{"compound": "YPd", "space_group": "Cmcm", "method": "optB88-vdW", "DOS near EF (about ±0.2 eV) [states/eV per atom]": 0.678, "average Fermi velocity [10⁵ m/s]": 4.654}